Formula; Space group; Theory; Result
orthorhombic Co6NiPt5; Immm; r2SCAN meta-GGA; "spontaneous magnetization 1.12 T; spin polarisation P(EF) -53 %"
tetragonal Mg4VPd15; P4/mmm; r2SCAN meta-GGA; E_form -0.43 eV/atom
tetragonal Tl4InSbCl12; P4/mmm; HSE06 hybrid DFT; bandgap calculated with spin–orbit coupling (SOC) 2.33 eV
Co2TiGa; P4/mmm; r2SCAN meta-GGA; "real part of the dielectric function at 633 nm 22; dielectric loss factor ε″ at 633 nm wavelength 23"
orthorhombic NaNpO2(OH)2; P212121; r2SCAN meta-GGA; "m*h,b 12 mₑ; c-axis hole effective mass 40 mₑ"
tetragonal Mg2SiSe4; I-42m; r²SCAN+rVV10; "bulk/shear modulus ratio 2.52; compressional wave velocity 3.82 km/s; transverse acoustic velocity 1.94 km/s; average speed of sound 2.18 km/s; characteristic Debye temperature Θ 218 K; glass limit of κ_lat 0.48 W/(m K)"
La4Ni2Ag5; P2/m; r2SCAN meta-GGA; "unscreened intraband plasma energy 3.14 eV; smallest eigenvalue of the unscreened plasma frequency tensor 2.71 eV; lowest plasmon energy 10.37 eV; plasmonic FOM (−Re ε/Im ε) at 633 nm 0.26; percentage of solar radiation absorbed by an opaque slab 40 %; T_vis of a 10 nm film 31 %"
tetragonal BaZn2InSn; P4/nmm; r2SCAN meta-GGA; "reflectivity at 450 nm 58 %; reflectivity at 550 nm 53 %; reflectivity at 633 nm 51 %; reflectivity at 650 nm 51 %"